r2SCAN+rVV10 predicts that the reaction SiCl3* + H* → SiCl2* + HCl(g) (elimination from an adsorbed fragment; the group's Cl leaves with the other site's H, and its Si atom bonds to that site) at neighbouring atoms of two dimers in one row (Ge-SiCl3 and Ge-H) on otherwise hydrogen-terminated Si(001) 2x1 surface (periodic surface cell, 2.36 nm²) (remark: not checked against measurements) has a net reaction energy to the desorbed, separated products of 1.90 eV, a reaction energy to the adsorbed products, before desorption of 1.70 eV and an energy cost of desorbing the gaseous product from the surface of 0.20 eV.
DFT (PBEsol) predicts that Na₂CdPb (space group #216) (r2SCAN-relaxed structure) has a Sharvin conductance per unit area through the (001) plane of 0.198 ×10¹⁵ S/m², a Sharvin conductance per unit area through the (110) plane of 0.188 ×10¹⁵ S/m² and a Sharvin conductance per unit area through the (111) plane of 0.189 ×10¹⁵ S/m².
hybrid DFT (HSE06) predicts that one added water molecule (whole or as two hydroxyls) in amorphous In-Ga-Zn oxide (In:Ga:Zn = 4:1:1) (at a site beside a void where it rests at charge 0 as two hydroxyls, with O bonded to In at 2.17 Å, In at 2.22 Å, In at 2.26 Å, and O bonded to In at 2.24 Å, In at 2.24 Å, Fermi level at the conduction band minimum, against water vapour) (remark: a learned potential made the glass; not checked against measurements, and a related check on crystals missed; without dispersion; one site in one model; includes a lasting rearrangement of the glass) has a ΔE_f (charge 0) of -1.16 eV.
hybrid DFT (HSE06) predicts that a Si dangling bond (backed by two Si and one Ge, a centre of the Pb family) near the interface of SiO2 on Si0.75Ge0.25(001) strained to Si (0.9 Å into the Si0.75Ge0.25 from interface 1, total charge 0, reaction: Si• + HF → Si-F + H) (remark: one path at one site in one model; the released atom ends up bonded, not free; not checked against measurements) has an initial-state energy, E_IS, with the lone neutral dangling bond and HF in the gas phase as the energy zero of -0.19 eV, an apparent reaction barrier measured from the isolated neutral dangling bond and gaseous HF of 1.30 eV and a reaction energy ΔE_r with non-interacting reactants and non-interacting products of 0.33 eV.
rev-vdW-DF2//r2SCAN+rVV10 gives the reaction O-Sn(NMe2)3* + H2O → O-Sn(NMe2)2(OH)* + HNMe2 (co-reactant's ligand exchange; following O-H* + Sn(NMe2)4 → O-Sn(NMe2)3* + HNMe2; the grafted Sn is bonded to one O of the surface) on silanol-terminated SiO₂(101) in the α-cristobalite structure, α_OH = 4.9 OH/nm² (single silanols only) (periodic surface cell, 1.63 nm²) (remark: not checked against measurements) an adsorption energy before reaction (negative if bound) of -0.72 eV, a reaction energy from separated reactants to separated products of -0.05 eV, an energy change from the separated reactants to the separated products, at the energetically preferred site found of -0.25 eV, a ΔE_rxn from the separated reactants to the adsorbed products, prior to desorption of -0.73 eV and an energy cost of desorbing the gaseous product from the surface of 0.68 eV.
HSE06 on r2SCAN geometries gives an O atom (bonded to 4 In; 2.90 Å from the defect) at interstitial H (charge -1; as H on metal; nearest metals In at 1.9 Å, In at 1.9 Å, In at 2.8 Å, Zn at 3.0 Å and Zn at 3.2 Å) in amorphous In-Ga-Zn oxide (In:Ga:Zn = 5:1:6) (remark: such values missed their lab check; a learned potential made the glass; usually not the lowest form at this charge) a nuclear quadrupole coupling constant C_Q of ¹⁷O of 2.65 MHz.
r2SCAN-D4/SMD//B3LYP-D4 gives the aqueous cleavage of the B-N bond of B(OH)2-NHB(NH2)2 (a cluster model of boron nitride) by H3PO4 (3 further explicit waters, etchant at 1 mol/L, associative path) (remark: this method missed its lab check) a relative Gibbs energy of the post-reaction complex (25 °C, separated reactants as zero) of -36.1 kJ mol⁻¹.
ωB97M-V//ωB97X-D3(BJ) predicts that the breakup of free Mo(CO)(NO)⁺ into the CO⁺ fragment ion and its neutral partner Mo(NO) (remark: not checked against measurements; spin-contaminated) has an E_diss at 0 K of 8.29 eV.
DD-PBE0 predicts that V_O in amorphous In-Ga-Zn-O (In:Ga:Zn = 1:3:6 at. ratio) (simulation cell of 154 atoms, sample ID 3, Fermi level at the conduction band bottom, energies vs. ½O₂) (remark: a learned potential made the glass; not checked against measurements) has a formation energy of the energetically most favourable site, charge +2 of 4.10 eV and a formation energy of the energetically most favourable site, charge 0 of 2.82 eV.
r2SCAN molecular dynamics predicts that one impact of a neutral 25 eV He atom on pristine W(100) (normal incidence, impact parameters 0.46 Å to top-layer W and 1.80 Å to W at depth 1.5 Å, slab at 0 K, depth measured from the topmost host atom, positive inward) (remark: one trajectory, not a mean) has a change in potential energy ΔU at t = 13 fs of 1.24 eV, a change in potential energy ΔU at t = 16.9 fs of 0.51 eV, a change in potential energy ΔU at t = 20.8 fs of 0.24 eV, a change in potential energy ΔU at t = 22.7 fs of 0.23 eV, a change in potential energy ΔU at t = 26.6 fs of 0.29 eV and a change in potential energy ΔU at t = 72.3 fs of 0.95 eV.
r2SCAN ΔSCF gives a Zn atom (neighbours O at 1.93, 1.96, 2.00 and 2.01 Å; nearest metal Zn at 2.79 Å; 2.26 Å from the defect) at an O vacancy (charge +2; the missing O was bonded to 1 In and 3 Zn; nearest metals Zn at 2.3 Å, Zn at 2.3 Å, Zn at 2.5 Å, In at 2.5 Å and Zn at 3.0 Å) in amorphous ternary oxide containing indium and zinc in a mole ratio of 1 to 1 (remark: not checked against measurements; a learned potential made the glass; without the cell's charged background, about 0.2 eV higher per unit of positive charge) a ΔE_B(Zn 2p) with respect to the pristine-film Zn average of 0.33 eV.
ωB97M-V//r2SCAN+rVV10 predicts that adsorbed N₂O on an isolated S-deficient MoS₂ monolayer, one out of every 16 upper-face S atoms being absent (coverage 0.72 per nm², reacted: split into N2 (unbound) and O (on Mo), 1 N-O bond opened) (remark: not checked against measurements; other products may be lower) has an energy change on reactive adsorption of the gas-phase molecule (negative if exothermic) of -5.53 eV.
PBEsol + Landauer transport gives B at a symmetric tilt GB (Σ11, GB plane (332), rotation axis [1-10]) in Mo (bcc) (solute in interstitial positions, 4.3 per nm² of boundary area) (remark: the same calculation in r2SCAN missed its lab check on pure metals' clean boundaries; may not be converged) a segregation-induced change in GB specific resistance of 0.135 fΩ m², a specific resistance of 1.02 fΩ m², a R̄ of 56.0 % and a Landauer conductance divided by cross-sectional area of 0.5487 ×10¹⁵ S/m².
r2SCAN+rVV10 gives a W atom (in Cl3OW; bonded to O and 3 Cl, and to 2 Ru and Al of the surface) of reacted WOCl4 (split into Cl3OW (on Al and Ru) and Cl (on Al and Ru)) on clean RuAl(110) (surface coverage 1.00 nm⁻²) (remark: other products may be lower) a vertical position with respect to the top non-H surface atom prior to adsorption of 2.1 angstrom.
DFT (r2SCAN) predicts that an O atom (bonded to 3 Ga; 2.10 Å from the defect) at an O vacancy (charge +2; the missing O was bonded to 2 In and 1 Ga; nearest metals Ga at 2.0 Å, In at 2.4 Å, Zn at 2.8 Å, Ga at 2.8 Å and In at 2.8 Å) in amorphous InGaZnO4 of low density (4.75 g/cm³) (remark: not checked against measurements; a learned potential made the glass; includes a lasting rearrangement of the glass; without the cell's charged background, about 0.2 eV higher per unit of positive charge; with the core hole its sign may differ) has an O 1s binding energy shift in the initial-state approximation, relative to the O mean in the pristine film of 1.05 eV and an initial-state chemical shift of the O 1s XPS binding energy from the same atom's defect-free value of 0.30 eV.
r2SCAN+rVV10 predicts that the etch step HBr(g) → Br (on 4 Nb) + H (on 3 Nb) (HBr breaking its H-Br bond) on pristine Nb(110) surface (1.23 nm^2 surface supercell) has a ΔZPE of reaction (separated reactants → product) of 0.04 eV.
hybrid DFT (HSE06) gives Au on Ge's site in diamond-cubic Ge (space group Fd-3m) (net spin 0 μB at charge -1 and 1 μB at charge -2) (remark: the spin is unsure) a (−/2−) level relative to the valence band maximum of 0.64 eV and a (−/2−) level's depth below the conduction band minimum of 0.15 eV. In experiments on Ge (Fd-3m), the defect level above the valence band is 0.15 eV (for Au, acceptor, second ionization level) and the defect level below the conduction band is 0.2 eV (for Au, second acceptor level).
r2SCAN+rVV10 predicts that the etch step (*Si)SiCl3 + HCl(g) → *SiH + SiCl4(g) (HCl breaking the last Si-Si back bond; once the site has reacted with 2 HCl) on (2×1) Si(100) with H on every dimer atom, one each (1.18 nm^2 surface supercell) (remark: not checked against measurements; other bonds change too) has a reaction energy from the separated reactants to the separated products of -0.98 eV and a ΔE_rxn (separated reactants → adsorbed products, before desorption) of 0.38 eV.
one-shot HSE06 on r2SCAN+rVV10 orbitals and geometries predicts that a freestanding (100)-oriented monoclinic HfO₂ (P21/c) thin film with a thickness of 6 cation layers (HF adsorbed on both faces, 1 per 27 Å² on each) (remark: not checked against measurements; sensitive to the arrangement of H) has an ionisation energy change ΔIE from the bare film (bulk band-edge reference, two-face average) of 0.37 eV.
optB88-vdW//r2SCAN+rVV10 gives RuO4 adsorbed on a full inhibitor layer of 1,3-dimethylimidazol-2-ylidene (bound by IMe → C5H7N2* + ½ H2; 3.4 per nm²), less one molecule per cell, on pristine Cu(111) (simulation cell cross-section 1.48 nm²) (remark: not checked against measurements; the inhibitors move aside, over an unknown barrier) an E_ads of the molecule (negative = bound) of -3.14 eV.
PBE0-D3(BJ)//ωB97X-D3(BJ) predicts that the gas-phase dissociative ionization e⁻ + InMe(SiMe3) → InMe + SiMe3⁺ + 2 e⁻ (remark: not checked against measurements) has a minimum energy thermochemically required for the reaction at 0 K of 7.35 eV.
ωB97M-V//ωB97X-D3(BJ) gives the gas-phase dissociation NiCl2(SMe2)⁻ → NiCl2⁻ + Me2S (remark: not checked against measurements) an E_diss at 0 K of 0.33 eV.
DFT (r2SCAN) predicts that an O atom (bonded to 3 In and 1 Ga at 2.02 to 2.36 Å) in amorphous In-Ga oxide (In:Ga = 3:1) (defect-free, quenched sample 1) (remark: such values missed their lab check; a learned potential made the glass) has a nuclear quadrupole coupling constant C_Q of ¹⁷O of -2.52 MHz and an EFG tensor asymmetry of 0.03.
LAK on r2SCAN geometries predicts that an O atom (bonded to 3 In at 2.10 to 2.18 Å) in amorphous ternary oxide containing indium and gallium in a mole ratio of 1 to 1 (pristine, quenched model 4) (remark: such values missed their lab check; a learned potential made the glass) has a nuclear quadrupole coupling constant C_Q of ¹⁷O of 5.09 MHz.